Calculated properties

## In$_2$Ga$_2$STe$_3$ (R3m, no. 160)
SevenNet-l3i5 (machine-learned potential) results
second-order elastic constant C$_{44}$: 23.42 GPa
ν (Hill average): 0.306
isotropic aggregate V$_P$: 3.331 km s⁻¹
S-wave velocity of the polycrystalline material: 1.760 km s⁻¹
θ$_D$ from the mean sound velocity: 195.8 K

## InB$_3$N$_4$ (P3m1, no. 156)
MACE-MPA-0 (machine-learned potential) results
remark: doubtful: it relaxed to a cell whose proportions differ from the given one's by over 8%
second-order elastic constant C$_{44}$: 73.06 GPa
ν (Hill average): 0.275
isotropic aggregate V$_P$: 8.440 km s⁻¹
S-wave velocity of the polycrystalline material: 4.705 km s⁻¹
θ$_D$ from the mean sound velocity: 776.5 K

## WGe$_2$ (P6$_2$22, no. 180)
PET-OMAD-S (machine-learned potential) results
second-order elastic constant C$_{44}$: 108.8 GPa
ν (Hill average): 0.255
isotropic aggregate V$_P$: 5.223 km s⁻¹
S-wave velocity of the polycrystalline material: 2.994 km s⁻¹
θ$_D$ from the mean sound velocity: 402.5 K

## ScRhAu$_2$ (I4/mmm, no. 139)
SevenNet-0 (machine-learned potential) results
remark: doubtful: it relaxed to a cell whose proportions differ from the given one's by over 8%
second-order elastic constant C$_{44}$: 23.38 GPa
ν (Hill average): 0.422
isotropic aggregate V$_P$: 3.513 km s⁻¹
S-wave velocity of the polycrystalline material: 1.287 km s⁻¹
θ$_D$ from the mean sound velocity: 169.0 K

## VMo (Pm$\bar{3}$m, no. 221)
PBEsol results
second-order elastic constant C$_{44}$: 53.95 GPa
ν (Hill average): 0.358
isotropic aggregate V$_P$: 6.299 km s⁻¹
S-wave velocity of the polycrystalline material: 2.964 km s⁻¹
θ$_D$ from the mean sound velocity: 412.1 K

## VW3Cr4 (P4/mmm)
SevenNet-l3i5 (machine-learned potential) results
second-order elastic constant C$_{44}$: 90.73 GPa
ν (Hill average): 0.379
isotropic aggregate V$_P$: 5.576 km s⁻¹
S-wave velocity of the polycrystalline material: 2.461 km s⁻¹
θ$_D$ from the mean sound velocity: 349.9 K

## Sc$_6$CuSe$_2$ (P$\bar{6}$2m, no. 189)
MACE-MPA-0 (machine-learned potential) results
second-order elastic constant C$_{44}$: 53.85 GPa
Γ-point frequency of the computational cell's topmost phonon branch: 209.8 cm^-1
ν (Hill average): 0.282
isotropic aggregate V$_P$: 5.225 km s⁻¹
S-wave velocity of the polycrystalline material: 2.878 km s⁻¹
θ$_D$ from the mean sound velocity: 353.0 K

## La$_3$Ni$_7$Cu$_2$ (C2/m, no. 12)
SevenNet-0 (machine-learned potential) results
second-order elastic constant C$_{44}$: 24.20 GPa
ν (Hill average): 0.383
isotropic aggregate V$_P$: 4.201 km s⁻¹
S-wave velocity of the polycrystalline material: 1.833 km s⁻¹
θ$_D$ from the mean sound velocity: 246.6 K

## CaRhBi$_2$ (P4/nmm, no. 129)
MACE-MPA-0 (machine-learned potential) results
second-order elastic constant C$_{44}$: 16.10 GPa
ν (Hill average): 0.295
isotropic aggregate V$_P$: 2.727 km s⁻¹
S-wave velocity of the polycrystalline material: 1.471 km s⁻¹
θ$_D$ from the mean sound velocity: 163.7 K

## Sc$_2$GeTe$_4$ (I$\bar{4}$m2, no. 119)
PBEsol results
second-order elastic constant C$_{44}$: 19.93 GPa
ν (Hill average): 0.253
isotropic aggregate V$_P$: 4.053 km s⁻¹
S-wave velocity of the polycrystalline material: 2.331 km s⁻¹
θ$_D$ from the mean sound velocity: 253.9 K

## NaRhS$_2$ (P$\bar{3}$m1, no. 164)
HSE06 results
second-order elastic constant C$_{44}$: 29.62 GPa
ν (Hill average): 0.272
isotropic aggregate V$_P$: 5.413 km s⁻¹
S-wave velocity of the polycrystalline material: 3.032 km s⁻¹
θ$_D$ from the mean sound velocity: 385.6 K

## Ga$_2$SiS (I$\bar{4}$2d, no. 122)
PBEsol results
second-order elastic constant C$_{44}$: 45.54 GPa
ν (Hill average): 0.280
isotropic aggregate V$_P$: 5.524 km s⁻¹
S-wave velocity of the polycrystalline material: 3.055 km s⁻¹
θ$_D$ from the mean sound velocity: 363.1 K